Within r2SCAN+rVV10, the reaction Si-CH3 + HF → Si-F + CH4 of one molecule with one Si-CH3 bond in Si36N22C28H54 model of a-SiCN:H at 39 at% H (at one 1.85 Å bond picked for a low product, with the attacked Si bonded to 2 N and 2 C, and the leaving C to 3 H and 1 Si at angles of 108°, 110° and 114° to the bond) (remark: the glass is a bond-switching model; the highest of 2 saddles) is found to have a change in zero-point energy from the isolated gas molecule and empty glass to the transition state of 0.02 eV.
Within r2SCAN+rVV10, the reaction SiH2(g) + Cl* → SiH2Cl* (insertion in a surface bond) at a surface Si atom on Cl-terminated Si(111) (1.15 nm² cell) (remark: a structure isn't fully relaxed; other bonds change too; the saddle covers only part of the step; the saddle may be that of another motion) is found to have a ZPE contribution to the saddle-point energy relative to the separated reactants of 0.10 eV.
The reaction Hf-O + H2O → Hf-OH + H-O of one molecule with one Hf-O bond in amorphous Hf2Si2O5N2 (at one 2.36 Å bond picked as typical, with the attacked Hf bonded to 6 O and 1 N, and the leaving O to 3 Hf at angles of 91° and 124° to the bond) was studied in r2SCAN+rVV10 (remark: a learned potential made the glass; other bonds change too), where its change in zero-point energy from the isolated gas molecule and empty glass to the transition state equals 0.02 eV and its ZPE correction to the reaction energy (from the gas-phase molecule and pristine glass) equals 0.12 eV.